First-principles data

Crystal, Method, Remark, Result
"Fm-3m Ca(111) on Fm-3m Pb(111), fit 2", r²SCAN+rVV10, -, W_sep 1.30 J/m^2; d_min (film–substrate) 3.13 Å; contact potential difference V_CPD -0.598 eV
Pnma SrSnO3 (010) covered by Fm-3m MgS (100), r²SCAN+rVV10, -, W_sep 0.948 J/m^2; d_min (film–substrate) 2.05 Å; dipole-induced potential shift at the interface -0.0994 eV
"Fd-3m MgIn2S4 (100) covered by Fm-3m SrO (100), fit 2", r²SCAN+rVV10, -, W_sep 0.368 J/m^2; d_min (film–substrate) 2.07 Å; dipole-induced potential shift at the interface -1.90 eV
R-3m SnSb2Te4 (0001) covered by I4/mcm RbN3 (100), r²SCAN+rVV10, -, W_sep 0.215 J/m^2; d_min (film–substrate) 3.42 Å; dipole-induced potential shift at the interface -0.317 eV
R-3c TeO3 (01-12) covered by P3_221 SiO2 (10-10), r²SCAN+rVV10, -, W_sep 4.07 J/m^2; d_min (film–substrate) 1.62 Å; dipole-induced potential shift at the interface 1.02 eV
Fm-3m ZrN(100) on I-4 Ni3P(110), r²SCAN+rVV10, -, W_sep 2.66 J/m^2; d_min (film–substrate) 2.01 Å; contact potential difference V_CPD -2.79 eV
P4_2/nmc ZrO2 (100) covered by Pm-3m TiRe (110), r²SCAN+rVV10, this method failed a lab check: work of separation, W_sep 2.16 J/m^2
P4_2/mnm SnO2 (100) covered by P4_2/mnm MgTa2O6 (100), r²SCAN+rVV10, -, W_sep 3.12 J/m^2; d_min (film–substrate) 1.99 Å; dipole-induced potential shift at the interface -0.536 eV